formula; case; theory; remark; base-10 logarithm of the limiting high-pressure rate constant k∞ in cm³ molecule⁻¹ s⁻¹ at 100 °C; base-10 logarithm of the limiting high-pressure rate constant k∞ in cm³ molecule⁻¹ s⁻¹ at 200 °C; base-10 logarithm of the limiting high-pressure rate constant k∞ in cm³ molecule⁻¹ s⁻¹ at 300 °C; base-10 logarithm of the limiting high-pressure rate constant k∞ in cm³ molecule⁻¹ s⁻¹ at 400 °C
gas-phase insertion MoH2Cp2 + SiH2 → MoH(SiH3)Cp2; -; transition-state theory with Eckart tunneling on ωB97M-V//ωB97X-D3(BJ); "this method missed its lab check on rates; in ωB97M-V at 300 °C it's limited by collisions, so only an upper bound; overstated, as the saddle lies below the reactants; may be far slower at low pressure"; -9.4; -9.3; -9.4; -9.6
the gas-phase addition MoOCl3 + SiH4 → MoH(SiH3O)Cl3; -; transition-state theory with Eckart tunneling on PBE0-D3(BJ)//ωB97X-D3(BJ); "not checked against measurements; may be far slower at low pressure"; -22.6; -20.7; -19.5; -18.6
the gas-phase ligand exchange SiCl(CH3)3 + BH3 → SiHCl(CH3)2 + BH2CH3; -; transition-state theory with Eckart tunneling on CCSD(T)//ωB97X-D3(BJ); not checked against measurements; -22.7; -20.8; -19.6; -18.7
the gas-phase ligand exchange AlH(CH3)2 + SiCl4 → AlH(CH3)Cl + SiCl3CH3; -; transition-state theory with Eckart tunneling on CCSD(T)//ωB97X-D3(BJ); not checked against measurements; -27.8; -25.2; -23.4; -22.1
protonolysis channel of the gas-phase MoCl4 + CH3CH(CH3)OH reaction leading to Mo(CH3CH(CH3)O)Cl3 + HCl; -; transition-state theory with Eckart tunneling on ωB97M-V//ωB97X-D3(BJ); "this method missed its lab check on rates; overstated, as the saddle lies below the reactants"; -13.4; -13.7; -13.8; -13.9
gas-phase proton-transfer reaction SiCl4 + N2H4 → SiCl3NHNH2 + HCl; -; transition-state theory with Eckart tunneling on ωB97M-V//ωB97X-D3(BJ); this method missed its lab check on rates; -22.2; -20.4; -19.3; -18.5
gas-phase reaction Ni(dmap)2 + H → Ni(CH3N(CH2)CH2CH(CH3)O)(dmap) + H2; dmap: 1-dimethylamino-2-propoxide; transition-state theory with Eckart tunneling on ωB97M-V//ωB97X-D3(BJ); "not checked against measurements; spin-contaminated"; -14.7; -13.9; -13.3; -12.8
the gas-phase silylation SiH2Cl2 + SiH4 → SiH3SiHCl2 + H2; -; transition-state theory with Eckart tunneling on CCSD(T)//ωB97X-D3(BJ); not checked against measurements; -52.8; -44.5; -38.9; -35.0
the gas-phase reaction Mo(cyclo[CH2CHCHCHCHCHCH])(CO)2 + Si(OH)(NH2)3 → MoH(cyclo[CH2CHCHCHCHCHCH])(OSi(NH2)3)(CO)2; "second reactant: a molecular model of a silanol on nitride; surface modeled: silicon nitride"; transition-state theory with Eckart tunneling on PBE0-D3(BJ)//ωB97X-D3(BJ); not checked against measurements; -16.8; -16.8; -16.7; -16.7
gas-phase proton-transfer reaction Rh(CH2CHCH2)(CO)2 + CH3OH → Rh(CH3O)(CO)2 + CH3CHCH2; -; transition-state theory with Eckart tunneling on r²SCAN-D4//ωB97X-D3(BJ); the same calculation in ωB97M-V missed its lab check on rates; -20.7; -18.2; -17.3; -16.8
gas-phase reaction Mo(cyclo[CH2CHCHCHCHCHCH])(CO)2 + HOSiH2OSiH2OH → MoH(cyclo[CH2CHCHCHCHCHCH])(OSiH2OSiH2OH)(CO)2; "second reactant: a molecular model of a pair of neighbouring silanols; surface modeled: silica"; transition-state theory with Eckart tunneling on r²SCAN-D4//ωB97X-D3(BJ); "not checked against measurements; a proton relay through the neighboring OH wasn't searched, and can be far lower; overstated, as the saddle lies below the reactants"; -13.2; -13.9; -14.4; -14.8
gas-phase ligand exchange between CuCl and AlH(CH3)2 to form CuH and Al(CH3)2Cl; -; transition-state theory with Eckart tunneling on CCSD(T)//ωB97X-D3(BJ); "not checked against measurements; in ωB97M-V at 300 °C it's limited by collisions, so only an upper bound; overstated, as the saddle lies below the reactants; the pair may be trapped as a complex; its basis overbinds saddles with such heavy atoms, so the barrier is probably too low"; -9.4; -9.4; -9.3; -9.3